When an isolated slab of 6 cation layers cleaved from bulk rutile TiO2 (P42/mnm) along the (101) plane (2×1 supercell, 1 H2O adsorbed on each surface per 50 Å² cell) is calculated with r2SCAN+rVV10 (remark: not checked against measurements; these methods wrongly put other TiO2 phases below rutile), the E − E(bulk P42/mnm rutile + free H2O) at 0 K is 248.8 meV per cation.